First-principles data

antipolar Pbca phase of Hf₀.₂₅Zr₀.₇₅O₂ with Sc substituted on 12.5% of the cation sites and 3.12% of the O sites vacant for charge compensation, fully relaxed Zr₂₁Hf₇Sc₄O₆₂ supercell, one special quasi-random structure / r2SCAN+rVV10 / ECN of Sc: 6.4 / average first-shell bond length of Sc: 2.140 Å / ECN of Zr: 6.6 / average first-shell bond length of Zr: 2.141 Å / ECN of Hf: 6.6 / average first-shell bond length of Hf: 2.121 Å
Sc,H-codoped polar orthorhombic ZrO₂ (Pca2₁) with Sc on 3.12% of cation sites and H on 1.56% of anion sites, fully relaxed Zr₃₁ScO₆₃H supercell, one special quasi-random structure / r2SCAN+rVV10 / ECN of Sc: 6.9 / average first-shell bond length of Sc: 2.154 Å / ECN of Zr: 6.8 / average first-shell bond length of Zr: 2.145 Å / ECN of O: 3.4 / average first-shell bond length of O: 2.144 Å